formula, system, functional, remark, result
Σ43 (335)[1-10] symmetric tilt grain boundary in fcc Al, -, PBEsol + Landauer transport, the same calculation in r2SCAN missed its lab check, specific resistance 0.295 fΩ m²; average probability of electron reflection 30.4 %; conductance per area from the Landauer formula 1.032 ×10¹⁵ S/m²
bcc Mo(110) / 1 atomic plane of rock-salt TiN(001) / bcc Mo(110) junction, "stacking sequence from the bottom, 7:5:7 surface-cell match, coherency strain at most 2.6%, relative azimuthal rotation of close-packed rows between neighbours 9° then 9°", r2SCAN + Landauer transport, this method missed its lab check on sharp joins of pure metals; an idealized interface; a layer is distorted or partly rebuilt, specific resistance 1.31 fΩ m²; average probability of electron reflection 61.5 %; conductance per area from the Landauer formula 0.4677 ×10¹⁵ S/m²
the asymmetric 52.2° grain boundary (5 -11 3)/(-5 -9 7) (Σ31) in fcc Ir, -, r2SCAN + Landauer transport, this method missed its lab check, specific resistance 0.584 fΩ m²; average reflection probability R for electrons incident from the (5 -11 3) grain 54.7 %; average reflection probability R for electrons incident from the (-5 -9 7) grain 52.7 %; conductance per area from the Landauer formula 0.9194 ×10¹⁵ S/m²
Σ5 (001) twist grain boundary in rock-salt ZrN, -, r2SCAN + Landauer transport, this method missed its lab check on pure metals' clean boundaries; may not be converged, specific resistance 1.25 fΩ m²; average probability of electron reflection 56.9 %; conductance per area from the Landauer formula 0.4542 ×10¹⁵ S/m²
Cu-Cu contact between fcc (001) faces with interfacial C at 7 at/nm², "stacking from bottom to top, close-packed rows parallel", r2SCAN + Landauer transport, this method missed its lab check on sharp joins of pure metals; an idealized interface, specific resistance 0.497 fΩ m²; average probability of electron reflection 35.6 %; conductance per area from the Landauer formula 0.7159 ×10¹⁵ S/m²
the CsCl-type RuAl(110) / 7.9 Si atoms per nm² / CsCl-type RuAl(110) junction, "listed from the bottom up, close-packed rows parallel", PBEsol + Landauer transport, the same calculation in r2SCAN missed its lab check on sharp joins of pure metals; an idealized interface, specific resistance 1.64 fΩ m²; average probability of electron reflection 69.2 %; conductance per area from the Landauer formula 0.4208 ×10¹⁵ S/m²
C11b MoSi2(110) / 4 atomic planes of bcc Mo(110) / C11b MoSi2(110) junction, "stacking sequence from the bottom, 4:10:4 surface-cell match, coherency strain at most 0.9%, relative azimuthal rotation of close-packed rows between neighbours 4° then 4°", LAK + Landauer transport, "the same calculation in r2SCAN missed its lab check on sharp joins of pure metals; an idealized interface; sensitive to the cell, as the crystal has few channels", specific resistance 22.2 fΩ m²; average probability of electron reflection 69.8 %; conductance per area from the Landauer formula 0.03139 ×10¹⁵ S/m²
hcp Ru(0001) / about 10 Å of melt-quenched W2B / hcp Ru(0001) junction, "mean over 3 small models, layers listed bottom up, close-packed rows aligned", r2SCAN + Landauer transport, this method missed its lab check on sharp joins of pure metals; a learned potential made the glass; the film has reacted with the leads, specific resistance 2.30 fΩ m²
fcc Cu(111) / 1 atomic plane of hcp Ru(0001) / fcc Cu(111) junction, "listed from the bottom up, coherent, strained by up to 6.5%, close-packed rows parallel, the two leads aligned", PBEsol + Landauer transport, the same calculation in r2SCAN missed its lab check on sharp joins of pure metals; an idealized interface; its magnetic state is unsure, specific resistance 0.346 fΩ m²; average probability of electron reflection 27.9 %; conductance per area from the Landauer formula 0.8046 ×10¹⁵ S/m²
N-decorated interface (11.3 N/nm²) between two (110)-oriented C11b MoSi2 crystals, "stacking from bottom to top, close-packed rows parallel", PBEsol + Landauer transport, "the same calculation in r2SCAN missed its lab check on sharp joins of pure metals; an idealized interface; sensitive to the cell, as the crystal has few channels; a lower structure may exist", specific resistance 34.5 fΩ m²; average probability of electron reflection 80.7 %; conductance per area from the Landauer formula 0.02337 ×10¹⁵ S/m²
N-terminated rock-salt TaN(111) / bcc W(110) junction, "stack given from the bottom upwards, 5:6 matched surface cells, coherency strain up to 1%, azimuthal misorientation 19° between successive crystals' close-packed rows", PBEsol + Landauer transport, the same calculation in r2SCAN missed its lab check on sharp joins of pure metals; an idealized interface, specific resistance 1.94 fΩ m²; mean probability of reflection for electrons arriving from the underlying TaN 78.6 %; average probability that an electron coming from the upper W is reflected 60.5 %; conductance per area from the Landauer formula 0.3590 ×10¹⁵ S/m²
the N-terminated rock-salt TaN(111) / fcc Cu(111) junction, "listed from the bottom up, matched at 9:13 surface cells, strained by up to 1.2%, each crystal's close-packed rows turned from the last one's by 14°", LAK + Landauer transport, the same calculation in r2SCAN missed its lab check on sharp joins of pure metals; an idealized interface, specific resistance 2.73 fΩ m²; mean probability of reflection for electrons arriving from the underlying TaN 82.9 %; average probability that an electron coming from the upper Cu is reflected 74.1 %; conductance per area from the Landauer formula 0.2881 ×10¹⁵ S/m²
B20 CoSi(001)/C/B20 CoSi(001) junction with 7.8 C atoms/nm², "stacking from bottom to top, close-packed rows parallel", r2SCAN + Landauer transport, "this method missed its lab check on sharp joins of pure metals; an idealized interface; sensitive to the cell, as the crystal has few channels; a lower structure may exist", specific resistance 48.7 fΩ m²; average probability of electron reflection 76.2 %; conductance per area from the Landauer formula 0.01565 ×10¹⁵ S/m²
interphase boundary between the (110) faces of bcc molybdenum and CsCl-structure RuAl, "stack given from the bottom upwards, 11:6 matched surface cells, coherency strain up to 0.6%, azimuthal misorientation 9° between successive crystals' close-packed rows", r2SCAN + Landauer transport, this method missed its lab check on sharp joins of pure metals; an idealized interface; it has moments that may be an artifact, specific resistance 1.18 fΩ m²; 1 − T̄ for electrons incident from the lower Mo (T̄ = mean transmission probability) 56.5 %; R̄ (incident from the upper RuAl) 62.8 %; conductance per area from the Landauer formula 0.5047 ×10¹⁵ S/m²
Σ3 (112)[1-10] symmetric tilt grain boundary in fcc Au, -, r2SCAN + Landauer transport, this method missed its lab check, specific resistance 0.195 fΩ m²; average probability of electron reflection 14.5 %; conductance per area from the Landauer formula 0.7405 ×10¹⁵ S/m²
the CsCl-type RuAl(110) / C11b WSi2(110) junction, "listed from the bottom up, matched at 11:8 surface cells, strained by up to 2.1%, each crystal's close-packed rows turned from the last one's by 13°", LAK + Landauer transport, "the same calculation in r2SCAN missed its lab check on sharp joins of pure metals; an idealized interface; sensitive to the cell, as the crystal has few channels", specific resistance 10.6 fΩ m²; mean probability of reflection for electrons arriving from the underlying RuAl 95.0 %; R̄ (incident from the upper WSi2) 47.0 %; conductance per area from the Landauer formula 0.06701 ×10¹⁵ S/m²
the Σ31 (651)[-111] symmetric tilt grain boundary in bcc Nb, -, LAK + Landauer transport, the same calculation in r2SCAN missed its lab check; may depend on the cell's size, specific resistance 0.500 fΩ m²; average probability of electron reflection 48.0 %; conductance per area from the Landauer formula 0.9600 ×10¹⁵ S/m²
hcp Ru(0001) / L12 Al3Zr(111) junction, "stack given from the bottom upwards, 13:3 matched surface cells, coherency strain up to 1.3%, azimuthal misorientation 16° between successive crystals' close-packed rows", LAK + Landauer transport, the same calculation in r2SCAN missed its lab check on sharp joins of pure metals; an idealized interface, specific resistance 1.75 fΩ m²; 1 − T̄ for electrons incident from the lower Ru (T̄ = mean transmission probability) 77.9 %; R̄ (incident from the upper Al3Zr) 51.7 %; conductance per area from the Landauer formula 0.3704 ×10¹⁵ S/m²
Σ3(552)/(112)[1-10] asymmetric tilt GB in bcc W, -, LAK + Landauer transport, the same calculation in r2SCAN missed its lab check, specific resistance 1.80 fΩ m²; average reflection probability R for electrons incident from the (552) grain 56.3 %; average reflection probability R for electrons incident from the (112) grain 57.0 %; conductance per area from the Landauer formula 0.3141 ×10¹⁵ S/m²
the bcc W(110) / 11 atomic planes of N-terminated rock-salt TiN(111) / bcc W(110) junction, "listed from the bottom up, matched at 10:9:10 surface cells, strained by up to 1.3%, close-packed rows parallel", PBEsol + Landauer transport, the same calculation in r2SCAN missed its lab check on sharp joins of pure metals; an idealized interface, specific resistance 2.21 fΩ m²; average probability of electron reflection 66.4 %; conductance per area from the Landauer formula 0.3009 ×10¹⁵ S/m²
Σ9 (114)[1-10] symmetric tilt grain boundary in fluorite CoSi2, -, PBEsol + Landauer transport, the same calculation in r2SCAN missed its lab check on pure metals' clean boundaries, specific resistance 1.59 fΩ m²; average probability of electron reflection 56.2 %; conductance per area from the Landauer formula 0.3539 ×10¹⁵ S/m²
Σ33 (714)[11-2] symmetric tilt grain boundary in bcc Ta, -, PBEsol + Landauer transport, the same calculation in r2SCAN missed its lab check, specific resistance 0.999 fΩ m²; average probability of electron reflection 64.0 %; conductance per area from the Landauer formula 0.6406 ×10¹⁵ S/m²
the asymmetric 47° grain boundary (-3 7 -6)/(-3 1 -6) in C11b WSi2, -, PBEsol + Landauer transport, "the same calculation in r2SCAN missed its lab check on pure metals' clean boundaries; a lower structure may exist; sensitive to the cell, as the crystal has few channels", specific resistance 21.6 fΩ m²; average reflection probability R for electrons incident from the (-3 7 -6) grain 76.3 %; average reflection probability R for electrons incident from the (-3 1 -6) grain 78.3 %; conductance per area from the Landauer formula 0.03578 ×10¹⁵ S/m²
junction of (111)-oriented fcc rhodium with (110)-oriented C11b-phase WSi2, "ordered bottom → top, 3:1 lateral supercell, strained ≤1.7%, close-packed directions in parallel", PBEsol+SOC + Landauer transport, "the same calculation in r2SCAN missed its lab check on sharp joins of pure metals; an idealized interface; sensitive to the cell, as the crystal has few channels", specific resistance 9.99 fΩ m²; 1 − T̄ for electrons incident from the lower Rh (T̄ = mean transmission probability) 96.7 %; R̄ (incident from the upper WSi2) 47.2 %; conductance per area from the Landauer formula 0.07205 ×10¹⁵ S/m²
asymmetric 33.6° grain boundary (-2 -13 5)/(-3 -3 2) (Σ33) in fcc Ag, -, r2SCAN + Landauer transport, this method missed its lab check, specific resistance 0.190 fΩ m²; average reflection probability R for electrons incident from the (-2 -13 5) grain 14.7 %; average reflection probability R for electrons incident from the (-3 -3 2) grain 13.9 %; conductance per area from the Landauer formula 0.7519 ×10¹⁵ S/m²
Σ15 (5-12)[11-2] symmetric tilt grain boundary in L12 Al3Sc, -, PBEsol + Landauer transport, the same calculation in r2SCAN missed its lab check on pure metals' clean boundaries, specific resistance 1.48 fΩ m²; average probability of electron reflection 46.1 %; conductance per area from the Landauer formula 0.3118 ×10¹⁵ S/m²
the Σ3 (112)[1-10] symmetric tilt grain boundary (coherent twin) in bcc Mo, -, PBEsol + Landauer transport, the same calculation in r2SCAN missed its lab check, specific resistance 0.641 fΩ m²; average probability of electron reflection 44.3 %; conductance per area from the Landauer formula 0.6905 ×10¹⁵ S/m²
CsCl-type RuSi(110) / Ta-terminated rock-salt TaN(111) (7 atomic planes) / CsCl-type RuSi(110) junction, "stacking sequence from the bottom, 8:11:8 surface-cell match, coherency strain at most 3.6%, relative azimuthal rotation of close-packed rows between neighbours 8° then 8°", PBEsol + Landauer transport, the same calculation in r2SCAN missed its lab check on sharp joins of pure metals; an idealized interface, specific resistance 5.94 fΩ m²; average probability of electron reflection 70.9 %; conductance per area from the Landauer formula 0.1194 ×10¹⁵ S/m²
bcc Mo(110) / 3 atomic planes of N-terminated rock-salt TiN(111) / fcc Cu(111) junction, "stacking sequence from the bottom, 10:9:12 surface-cell match, coherency strain at most 1.9%, relative azimuthal rotation of close-packed rows between neighbours 0° then 29°", r2SCAN + Landauer transport, this method missed its lab check on sharp joins of pure metals; an idealized interface, specific resistance 7.37 fΩ m²; 1 − T̄ for electrons incident from the lower Mo (T̄ = mean transmission probability) 89.6 %; average probability that an electron coming from the upper Cu is reflected 89.1 %; conductance per area from the Landauer formula 0.1212 ×10¹⁵ S/m²
the Σ33 (714)[11-2] symmetric tilt grain boundary in CsCl-type NiAl, -, LAK + Landauer transport, the same calculation in r2SCAN missed its lab check on pure metals' clean boundaries, specific resistance 0.714 fΩ m²; average probability of electron reflection 42.2 %; conductance per area from the Landauer formula 0.5913 ×10¹⁵ S/m²
fcc-Cu(111)/bcc-W(110) (7 ML)/fcc-Cu(111) junction, "layers given from bottom to top, coincidence supercell of 9:7:9 surface cells, strain ≤ 1.7%, close-packed directions rotated by 7° then 7° from one crystal to the next, leads in twin orientation", LAK + Landauer transport, the same calculation in r2SCAN missed its lab check on sharp joins of pure metals; an idealized interface, specific resistance 5.19 fΩ m²; average probability of electron reflection 85.3 %; conductance per area from the Landauer formula 0.1643 ×10¹⁵ S/m²
the Si-terminated fluorite NiSi2(111) / 8 N atoms per nm² / Si-terminated fluorite NiSi2(111) junction, "listed from the bottom up, close-packed rows parallel, the two leads twinned", LAK + Landauer transport, the same calculation in r2SCAN missed its lab check on sharp joins of pure metals; an idealized interface; a lower structure may exist, specific resistance 7.49 fΩ m²; average probability of electron reflection 80.5 %; conductance per area from the Landauer formula 0.1075 ×10¹⁵ S/m²